Within r²SCAN+D3(BJ), Rb2VCl3F (Immm, No. 71) (+2.4% uniaxial strain along [001]) (remark: not the ground state) is found to have a volume of 25 Å³/atom.

Within PBEsol, Cu2AgZn intermetallic (Pm, No. 6) is found to have a density of 9.409 g/cm³, a mean distance to the nearest neighbour of 2.585 Å, a lattice constant a of 2.717 Å, a lattice constant b of 4.305 Å, a lattice constant c of 4.531 Å and a β of the conventional cell of 90.40 °.

Within PBEsol, CdSe (cadmium selenide) (P42/mnm, No. 136) (+1.2% shear strain between [110] and [001]) is found to have a lowest optical phonon at the zone centre (negative if imaginary) of 12.67 cm⁻¹.

PbMnF6 (lead manganese fluoride) (R-3m, No. 166) was studied in r²SCAN, where its lowest optical phonon at the zone centre (negative if imaginary) equals -46.22 cm⁻¹.